Calculated properties

formula & system & functional & remark & absolute height of the 1st of 3 peaks in the oxygen K-edge absorption spectrum [Mb] & O K-edge XAS peak cross-section (peak 2 of 3) [Mb] & O K-edge XAS peak height (absolute cross section, 3rd of 3 peaks) [Mb] \\
\hline
InGaZnO$_4$ (amorphous, quench rate = 3 K/ps) & O atom (neighbours Ga at 1.86 Å (which has 4 O), Zn at 2.02 Å (4 O), Zn at 2.08 Å (4 O), Zn at 2.17 Å (4 O); 2.56 Å from the defect) at an O vacancy (charge +2; the missing O was bonded to 1 In and 2 Ga; nearest metals Ga at 2.4 Å, Zn at 2.7 Å, Ga at 2.7 Å, In at 2.8 Å and Zn at 2.8 Å), 1 eV smearing, energy calibration from the experimental ZnO peak position & LAK with a full core hole on r²SCAN geometries & not checked against measurements; a learned potential made the glass & 1.21 & 0.39 & 0.42 \\